At the transition-state theory on optB88-vdW//r²SCAN+rVV10 level, RuO4 adsorbed on a full inhibitor layer of 2,2,6,6-tetramethyl-3,5-heptanedione (enol) (bound by Hthd → C11H19O2* + ½ H2; 1.9 per nm²) on clean Ru(0001) surface (1.57 nm² supercell, gas pressure 10 Pa) (remark: not checked against measurements; the adsorbed precursor is ionized, so this holds only at about one per cell; with estimated vibrations) shows a log10 of the equilibrium fractional coverage by the intact molecule at 250 °C, ignoring reactions of -1.5.
According to transition-state theory on optB88-vdW//r²SCAN+rVV10, PCl3 adsorbed on methylated a-SiO2 slab modeling SiOCH, bearing 2.8 Si-CH3 groups and 1.4 OH groups per nm² (1.45 nm² supercell, gas pressure 10 Pa) (remark: not checked against measurements; one patch of a glass that a learned potential made; the slab may have a lower form) has a log10 of the equilibrium fractional coverage by the intact molecule at 250 °C, ignoring reactions of -6.1.
At the transition-state theory on rev-vdW-DF2//r²SCAN+rVV10 level, H2 adsorbed on a full inhibitor layer of (dimethylamino)trimethylsilane (bound by SiMe3(NMe2) + H* → SiC3H9* + C2H7N; 2.0 per nm²) on OH- and NH-terminated β-Si3N4(0001) (6.0 OH/nm², 6.0 NH/nm²) (1.50 nm² supercell, gas pressure 10 Pa) (remark: r2SCAN+rVV10 missed its lab check on layers' densities and losses; the slab has a lower form) shows a log10 of the equilibrium fractional coverage by the intact molecule at 250 °C, ignoring reactions of -7.0.
According to transition-state theory on r²SCAN+rVV10, tetrakis(tert-butoxo)hafnium adsorbed on a full inhibitor layer of trimethoxy(propyl)silane (bound by Si(nPr)(OMe)3 → SiC5H13O2* + CH2O* + ½ H2; 2.0 per nm²), less one molecule per cell, on clean W(110) surface (1.48 nm² supercell, gas pressure 10 Pa) (remark: not checked against measurements; the reference layer relaxed to a lower form; with estimated vibrations) has a log10 of the equilibrium fractional coverage by the intact molecule at 250 °C, ignoring reactions of -5.4.